Calculated properties

PBEsol predicts that Pt3Ru in Pm-3m has a density of states within about 0.2 eV of the Fermi level of 1.483 states/eV per atom, a mean Fermi velocity of 3.398 10⁵ m/s, a shear modulus (Hill average) of 121.6 GPa, a Young's modulus (Hill average) of 321.7 GPa, an elastic constant C11 of 420.9 GPa and an elastic constant C12 of 244.6 GPa. MACE-MPA-0 (machine-learned potential) gives AgLuSi in P-62m (+2.25% shear strain between [1-100] and [11-20]) an energy relative to the unstrained cell of 1.698 meV/atom and a shear stress of 1.263 GPa. LDA gives C9Fe3O9Te2 in P-1 a mean electron mass of 4.52 m_e. PBEsol gives Au2S4SiZn in I-4 a mean electron mass of 0.12 m_e. r2SCAN gives HfMgPd2 in Fm-3m a bulk modulus of 139 GPa. PBEsol predicts that Li2Pd5Sb in I4/mmm (on the lattice of Pd5Cu2Sb) has a density of states within about 0.2 eV of the Fermi level of 0.401 states/eV per atom. PET-MAD-S 1.6 (machine-learned potential) predicts that Al3As2GaN2 in Cm (-1.5% biaxial strain in the (010) plane) has a volume of 15.5 Å³/atom. r2SCAN predicts that PbHfSe3 in Amm2 (remark: doubtful: two programs disagree under PBEsol) has an extinction coefficient at 193 nm of 1.676. r2SCAN gives Ir2Nb in C2/m an elastic Debye temperature of 345.9 K. PET-OMat-S (machine-learned potential) predicts that Nb3Pd4Si4 in Immm has a shear modulus (Hill average) of 63.97 GPa, a Young's modulus (Hill average) of 171.0 GPa, a Poisson's ratio (Hill average) of 0.337, a longitudinal speed of sound in a polycrystal of 5.721 km/s, a transverse speed of sound in a polycrystal of 2.838 km/s and an elastic Debye temperature of 380.1 K. PBEsol gives CaIrO3-type ferric oxide (-1.6% biaxial strain in the (001) plane) a density of states within about 0.2 eV of the Fermi level of 0.790 states/eV per atom, a spin polarisation near the Fermi level of -86.23 % and a largest spin moment on one atom of 3.695 μB. In experiments on unstrained Fe2O3 (α, R-3c), the ordered moment is 4.9 μB (for Fe). PBEsol predicts that cesium iodate (CsIO3) in R3m (-0.8% biaxial strain in the (0001) plane) has an energy relative to the unstrained cell of 0.584 meV/atom and a mean in-plane stress, positive in tension of -0.498 GPa.